First-principles data

- MgC2 [No. 136], (110) biaxial strain, ε = -0.8%: DFT (PBEsol) E_strain 1.244 meV per atom, average in-plane stress (tensile positive) -1.713 GPa